First-principles data

compound  space group  method  G [GPa]  E-modulus [GPa]
Nb4SiTe4  Pbam, #55  r²SCAN+rVV10  20  48
Ag2CdGeTe3Se  Cm, #8  r²SCAN+rVV10  13  36
wurtzite-stannite Cu2FeSiSe4  -  r²SCAN  28  73
VCoAs  Pnma  r²SCAN  107  266
Ti8In4BN3  P-3m1  r²SCAN  89  220
Nb5W3  R-3m, #166  r²SCAN  59  163
Ti2Cr2C3  C2/m, #12  r²SCAN  138  335
ordered ZnTe0.2Se0.8  I-4, #82  r²SCAN+rVV10  29  75
Y5AlTe4  I4/m  r²SCAN  35  88
BaAuSb  P63/mmc  GGA-PBEsol  29  73
zircon-type ScVO4  -  r²SCAN+U  47  129
eta-Mn3N2  I4/mmm, #139  r²SCAN  93  229
Sc4ON3  Cmmm, #65  r²SCAN  161  383
ordered RuSe0.5S1.5  R-3, #148  r²SCAN+rVV10  122  299
ZrB  R-3m  r²SCAN+D4  93  235
Y5Bi4Se  I4/m, #87  r²SCAN+rVV10  40  98
orthorhombic VO(SO4)  -  r²SCAN+U  45  109
BaCu2O2  I4_1/amd, #141  r²SCAN  23  62
4H-SrMnO3  -  r²SCAN+U  82  205
SnSi3  Pm-3m  r²SCAN  20  55
Mo2B3  Cmcm, #63  r²SCAN  178  451
SmPd2Al3  P6/mmm, #191  r²SCAN  68  172
Sc2Mo  I4/mmm  GGA-PBEsol  21  58
La3YS6  R-3, #148  r²SCAN+rVV10  19  51
Sr2SbH  P4/mmm, #123  r²SCAN+rVV10  26  63
Ta3NbB  Cmcm, #63  r²SCAN+rVV10  104  269
ScZr3  Pm-3m  GGA-PBEsol  37  97
spinel MgRh2O4  Fd-3m, #227  r²SCAN  58  157
scheelite-type NdAsO4  -  r²SCAN  64  169
Ag2CdSnTe3S  P1  r²SCAN  13  37
HgGa4As4Se  Imm2, #44  r²SCAN+rVV10  38  95
Ta2NiAs  P2_1/m, #11  GGA-PBEsol  100  262